Calculated properties

Crystal & Symmetry & Case & Method & Remark & Result \\
\hline
orthorhombic Cd2HgSSe2 & No. 36 & - & DFT (PBEsol) & - & cell volume per atom 27.2 Å³ per atom \\
orthorhombic WTi3C4 & No. 25 & - & r²SCAN+SOC & - & cell volume per atom 10.7 Å³ per atom \\
orthorhombic Ga4PBiSb2 & No. 25 & - & DFT (PBEsol) & - & heat of formation -0.11 eV atom⁻¹ \\
monoclinic InSbS4 & No. 10 & - & optPBE-vdW & - & bulk modulus K 29 GPa \\
Li3Ga & Fm-3m & - & DFT (PBEsol) & - & cell volume per atom 15.6 Å³ per atom \\
trigonal In2Al4AsSb5 & No. 156 & on the lattice of Ga2Al4AsSb5 & mBEEF & - & computed band gap E_g 0.36 eV \\
rhombohedral Al4BP4Sb & No. 160 & at 3 GPa & SevenNet-l3i5 (machine-learned potential) & without LO-TO splitting & highest-frequency Γ mode without LO–TO splitting 519 cm^-1 \\
B4N2PAs & P3m1 & at 3 GPa & DFT (PBEsol) & - & near-Fermi-level density of states (DOS, window half-width ≈ 0.2 eV) 0.087 states/eV per atom \\
cubic ScMn5 & No. 216 & - & PET-OMat-S (machine-learned potential) & not the ground state & v_L (polycrystal) 5.344 km/s; polycrystalline shear wave velocity 2.615 km/s; Debye temperature derived from elastic moduli 373.5 K \\
tetragonal MnFeZn4 & No. 123 & - & DFT (PBEsol) & - & elastic stiffness coefficient c13 104.3 GPa; elastic stiffness coefficient c33 143.5 GPa; elastic stiffness coefficient c44 76.73 GPa; largest single-site spin moment (m_max) 2.653 μB; ν (Hill average) 0.324; v_L (polycrystal) 4.822 km/s \\
trigonal Cs3ClBr2 & No. 164 & - & vdW-DF3-opt2 & - & heat of formation -2.08 eV atom⁻¹ \\
BaPdF6 & Fm-3m & - & r²SCAN+SOC & - & computed band gap E_g 2.61 eV \\
NiCN2 & P-6m2 & at 16 GPa & PET-OMat-S (machine-learned potential) & - & maximum phonon frequency at Γ (simulation cell) 2011 cm^-1 \\
monoclinic Rb2YScSe4 & No. 10 & +2.4% uniaxial strain along [001], other dimensions held & evGW@r²SCAN & - & computed band gap E_g 3.84 eV \\
tetragonal MgZn3O4 & No. 115 & - & DFT (PBEsol) & without LO-TO splitting & highest-frequency Γ mode without LO–TO splitting 595 cm^-1 \\
rhombohedral Pb2HfNbO6 & No. 160 & - & SOGGA & - & cell volume per atom 13.5 Å³ per atom \\